Computed values

formula  system  theory  remark  ¹¹⁵In NMR quadrupolar coupling parameter C_Q [MHz]
amorphous InGaZnO4  In atom (bonded to 6 O at 2.09 to 2.34 Å), defect-free, quenched sample 6  LAK on r2SCAN geometries  such values missed their lab check, which had only other elements; a learned potential made the glass  -180